Simulation summary

Fe-Co-Ni compound FeCoNi<sub>3</sub> (space group P3m1, trigonal), ruthenium dopant on a cobalt site (next to 6 Co, 3 Fe and 3 Ni), 25% Ru; DFT (r2SCAN); maximum atom-resolved spin moment 2.789 μ_B
chromium bismuth selenide Cr<sub>4</sub>BiSe<sub>8</sub> (space group R-3m, rhombohedral); HSE12s; maximum atom-resolved spin moment 3.247 μ_B
cadmium manganese oxide Cd<sub>2</sub>Mn<sub>3</sub>O<sub>8</sub> (space group C2/m, monoclinic), (110) slab, 15.1 Å film; DFT (PBEsol) (remark: not the ground state); maximum atom-resolved spin moment 2.569 μ_B
monoclinic wolframite-type cupric tungstate (space group P2/c, monoclinic), (001) slab, 10.0 Å film; hybrid DFT (HSE06) (remark: not the ground state); maximum atom-resolved spin moment 0.771 μ_B
double perovskite IrLa<sub>2</sub>MgO<sub>6</sub>, (010) slab, 5.6 Å film; HISS; maximum atom-resolved spin moment 0.586 μ_B
chromium tungsten nitride CrWN<sub>2</sub> (space group R3m, rhombohedral), (11-20) slab, 7.1 Å film; HISS (remark: not the ground state); maximum atom-resolved spin moment 3.394 μ_B
tin niobium vanadium sulfide SnNbVS<sub>6</sub> (space group P3m1, trigonal); HSE06+D3(BJ); maximum atom-resolved spin moment 1.194 μ_B
sodium aluminum nitride NaAl<sub>23</sub>N<sub>24</sub> (space group R3, rhombohedral); SOGGA; maximum atom-resolved spin moment 0.326 μ_B
VAl4O7 (space group Cmcm), Ta substituting for V, 1 in 4; DFT (r2SCAN); maximum atom-resolved spin moment 2.415 μ_B
cesium copper fluoride CsCuF<sub>3</sub> (space group P4/mbm, tetragonal), (101) slab, 8.4 Å film; hybrid DFT (HSE06); maximum atom-resolved spin moment 0.822 μ_B
CaCrP2O7 (space group P-1); DFT (r2SCAN) (remark: not the ground state); maximum atom-resolved spin moment 3.285 μ_B
MoCo2Al (space group Fm-3m), (110) surface, 4.1 Å film; PBEsol+SOC; maximum atom-resolved spin moment 0.296 μ_B; maximum absolute local orbital moment 0.023 μ_B